First-principles data

[rev-vdW-DF2] saddle point for O migration into the Al/Rh-terminated (110) surface of RhAl, O at 1.3 at./nm², between its strongest binding sites 0 to 2.15 Å and 2.15 to 4.3 Å under the surface: lower frequency of the two O modes orthogonal to the reaction coordinate in a rigid host = 260 cm-1, ν_⊥(O) (higher of two modes perpendicular to the path, fixed host) = 769 cm-1